{"compound": "TiFePt2", "space_group": "P4/mmm", "system": "Ru incorporated on the Fe sublattice, substituted fraction x = 1/8", "method": "r²SCAN", "remark": "doubtful", "a [Å]": 3.869, "lattice constant c [Å]": 3.848, "⟨dNN⟩ (dopant site, 12-fold coordination) [Å]": 2.731, "change in average atomic volume [%]": 0.294}
{"compound": "ordered WS1.5Se0.5", "space_group": "P3m1", "system": "Ta incorporated on the W sublattice (next to 3 S and 3 Se), Ta doping level: 12.5%", "method": "r2SCAN+D3(BJ)", "a [Å]": 3.225, "lattice constant c [Å]": 12.44, "⟨dNN⟩ (dopant site, 6-fold coordination) [Å]": 2.487, "change in average atomic volume [%]": 0.575}